Computed values

Formula  Space group  Method  Calculated bandgap [eV]
monoclinic Mg10Ni3O16  C2/m  HSE06  3.10